Computed values

HSE06 predicts that the Rh₂Pt₇(101̄0) surface (P3̄1m, No. 162) (8.2 Å thick film) has an electronic density of states near the Fermi level (within about 0.2 eV) of 1.094 states/eV per atom. HSE06 gives the (010) surface of K2BC3N3 (Fdd2) (10.0 Å film) an ionization energy of 4.1 eV. r2SCAN gives an Au atom occupying a Zn lattice site (AuZn) in Cs₃ZnH₅ (I4/mcm, No. 140) (1 in every 4 substituted) a total magnetic moment per cell of 1 μB and a largest local magnetic moment (spin contribution) of 0.172 μB. r2SCAN gives an O atom occupying a P lattice site (OP) (site 3 of 3) in In₂NP (Cm, No. 8) (1 in every 9 substituted) an a-axis length of 14.14 Å, a lattice constant b of 3.814 Å, a c of 9.133 Å, a doped-site bond distance d_avg, averaged over the 4 nearest neighbours of 2.283 Å and a per-atom volume change ΔV/V_0 of -2.239 %.